According to r²SCAN+rVV10, rhombohedral lithium trifluoroberyllate (R3c, No. 161) has a crystallographic density D_x of 1.95 g/cm3, a ΔE vs. competing phases of 53 meV per atom and an E_coh of 4.99 eV/atom.

According to r2SCAN, orthorhombic cesium lead fluoride (Pna21, No. 33) has a crystallographic density D_x of 5.95 g/cm3 and an E_coh of 3.93 eV/atom. Experiment gives CsPbF3 (Pm-3m) a density of 6 g/cm³.

According to r2SCAN, BaInGaP2 (P-6m2) has a crystallographic density D_x of 4.90 g/cm3, a ΔE vs. competing phases of 52 meV per atom and an E_coh of 3.55 eV/atom.

At the r2SCAN level, Rb2PtF6 (P-3m1) shows a crystallographic density D_x of 5.45 g/cm3, a ΔE vs. competing phases of -73 meV per atom and an E_coh of 3.77 eV/atom.

According to r2SCAN, BaRh6P4 (P-6m2) has a crystallographic density D_x of 8.95 g/cm3, a ΔE vs. competing phases of 196 meV per atom, an E_coh of 5.15 eV/atom and an electronic density of states at the Fermi level N(E_F) of 0.48 per eV per atom.

According to r²SCAN+rVV10, tetragonal Ag2BaGeS4 (I-42m, No. 121) has a crystallographic density D_x of 4.95 g/cm3, a ΔE vs. competing phases of -31 meV per atom and an E_coh of 4.05 eV/atom. As measured, it has a density of 4.93 g/cm³ (tetragonal, calculated from X-ray cell).

According to rev-vdW-DF2, rhombohedral lithium bismuthate (R3c, No. 161) has a crystallographic density D_x of 7.40 g/cm3 and a ΔE vs. competing phases of 10 meV per atom.

According to r2SCAN, cubic Rh-Sn compound RhSn2 (Fm-3m, No. 225) has a crystallographic density D_x of 8.84 g/cm3, an E_coh of 4.39 eV/atom and an electronic density of states at the Fermi level N(E_F) of 0.375 per eV per atom. As measured, RhSn2 (CoGe2 type) has a density of 9.39 g/cm³ (low-temperature form).

At the r²SCAN+rVV10 level, rhombohedral BiSbTeS2 (R3m, No. 160) shows a crystallographic density D_x of 6.23 g/cm3, a ΔE vs. competing phases of 21 meV per atom and an E_coh of 3.11 eV/atom.

According to r2SCAN, cubic Y-Ru compound YRu (Pm-3m, No. 221) has a crystallographic density D_x of 8.09 g/cm3, an E_coh of 5.50 eV/atom and an electronic density of states at the Fermi level N(E_F) of 0.602 per eV per atom.

At the r²SCAN+rVV10 level, orthorhombic magnesium silicon nitride (Pna21, No. 33) shows a crystallographic density D_x of 3.16 g/cm3, a ΔE vs. competing phases of -215 meV per atom and an E_coh of 5.48 eV/atom. Experiment gives MgSiN2 (Pna21) a density of 3140 kg/m³ (ceramic, 300 K).

According to optB86b-vdW, orthorhombic niobium dioxide chloride (Ama2, No. 40) has a crystallographic density D_x of 4.13 g/cm3 and a ΔE vs. competing phases of 15 meV per atom.